Computed values

Pb1 S2 Zn1 (P3m1, no. 156), neutral Pb monovacancy (3-fold site), 32-atom cell, from the pure elements by BEEF-vdW (remark: doubtful: it includes the strain energy of another functional's geometry) -> formation energy E_f 2.81 eV
Hf2 N7 O1 Ta1 Zr5 (P1, no. 1), close pair by PET-OMat-S (machine-learned potential) -> pair association energy (negative favors association) 0.142 eV
Cd1 Sn4 Te5 (I4/mmm, no. 139) by PET-OMat-S (machine-learned potential) (remark: without LO-TO splitting) -> ω_max(Γ) 116 1/cm
ordered GaP₀.₆₂₅As₀.₃₇₅ (P1, no. 1), neutral Ga monovacancy (site 1 of 8), 32-atom cell by r²SCAN -> computed widest band gap in the vicinity of the Fermi level 1.478 eV, computed HOMO-LUMO gap 0.000 eV
Ir1 Ta1 (Pmma, no. 51), (100) facet, 13.7 Å film by GGA-PBEsol -> density of states N(E) averaged over approximately EF ± 0.2 eV 0.595 states/eV per atom
ordered Sn₀.₅Ge₀.₅Se (Cm, no. 8), neutral Se self-interstitial, 48-atom cell, from the pure elements by LDA (remark: doubtful: it includes the strain energy of another functional's geometry) -> formation energy E_f 1.59 eV
NbMo4 (I4/m), (110) surface, 15.0 Å film by GGA-PBEsol -> vacuum work function 3.95 eV
In6 N1 P1 Sb4 (Pmm2, no. 25), neutral In monovacancy (next to 1 N), 24-atom cell, from the pure elements by GGA-PBEsol -> formation energy E_f 2.43 eV
PdSe (palladium(II) selenide) (R3m, no. 160), neutral Pd on the Se site, 30-atom cell, Se-rich by r²SCAN -> formation energy E_f 2.27 eV
FeSO₄ (ferrous sulfate) (Pnma, no. 62), Li replacing Fe, 1 in 8 by r²SCAN+rVV10 -> M_tot per cell 29 μ_B, maximum local spin moment 3.649 μ_B
Nb2 Ni1 (I4/mcm, no. 140) by MACE-MPA-0 (machine-learned potential) -> bulk modulus B0 195 GPa
ordered In₀.₈Al₀.₂As (I4̄, no. 82), (100) facet, 14.2 Å film by HSE -> computed lowest direct bandgap 1.483 eV